When As3Bi2Ga3In2 (space group R3m) is calculated with PBE+D3(BJ), the formation energy is 0.0 eV per atom.